First-principles data

LAK on r2SCAN geometries gives Si₃Ge:B (P-4m2, 12.5% of Ge sites, [B] = 1.5×10²¹ cm⁻³) (ordered alloy, neutral dopants in a periodic supercell, undoped r2SCAN lattice parameters, without SOC) (remark: the same calculation in HSE06 missed its lab check) a conductivity effective mass along c for the undoped host with rigid bands at the same hole concentration of 0.390 mₑ and a conductivity effective mass perpendicular to c for the undoped host with rigid bands at the same hole concentration of 0.388 mₑ.